formula	symmetry	system	method	result
Cu	Fm3̄m, cubic	decohesion at a (111) layer of phosphorus atoms substituting for copper, P coverage 4.52 atoms nm⁻² or 1 per 4 primitive 1×1 cells, no net cell charge, cleavage through a 2.06 Å interlayer gap	r²SCAN	decohesion energy for complete rigid separation 2.459 J/m2
Si	Fd-3m	cleavage through a sheet of interstitial Cu in the (111) plane, 1.95 Cu per nm² or 1 per 4 primitive cells of the plane, neutral cell, cut between atomic planes 2.36 Å apart	r²SCAN	rigid decohesion energy at an opening of 2.2 Å 2.769 J/m2; decohesion energy for complete rigid separation 2.914 J/m2